crystal	space group	functional	result
C28H22Br4O4	P-1, no. 2	r2SCAN+rVV10	C 2p orbital occupancy per atom 2.7; barycentre of the filled part of the C 2p band referenced to the valence band edge E_v -5.26 eV; H 1s orbital occupancy per atom 0.6; barycentre of the filled part of the H 1s band referenced to the valence band edge E_v -5.69 eV; O 2p orbital occupancy per atom 4.6; barycentre of the filled part of the O 2p band referenced to the valence band edge E_v -4.45 eV
KCdUTe3	P21/m	r2SCAN+rVV10	K 3p orbital occupancy per atom 6.0; barycentre of the filled part of the K 3p band referenced to the valence band edge E_v -15.13 eV; Cd 4d orbital occupancy per atom 10; barycentre of the filled part of the Cd 4d band referenced to the valence band edge E_v -9.93 eV; U 6d orbital occupancy per atom 2.1; U 5f orbital occupancy per atom 3.2
CoTiGe	P-62m, no. 189	r2SCAN	average interband ε₂ between 800 and 2500 nm 20
Ag3Ca3AsP2	P-62m, no. 189	r2SCAN	ε″ (interband, 0.5 eV) 2.1; ε″ (interband, 0.75 eV) 1.6; ε″ (interband, 1 eV) 2.0; ε″ (interband, 1.25 eV) 2.6; ε″ (interband, 1.5 eV) 4.9; ε″ (interband, 2 eV) 5.5